Compound	Symmetry	Case	Theory	Hole effective mass (harmonic mean over directions) [mₑ]	E_strain [meV per atom]	Tangential stress [GPa]
Pb3Ti2SnO9	#8	[001], [010] shear strain component = +3%	DFT (PBEsol)	0.569	2.113	2.112